Computed values

## Ag12In3Au (Im-3m)
SCAN+rVV10 results
remark: doubtful: it includes the strain energy of another functional's geometry
ΔH_mix relative to Ag3In (Pm-3m) and Ag3Au (Pm-3m): -1.288 meV per atom

## Ag6AuIn (P4/mmm)
PET-OMat-S (machine-learned potential) results
ΔH_mix relative to Ag3In (Pm-3m) and Ag3Au (Pm-3m): -10.89 meV per atom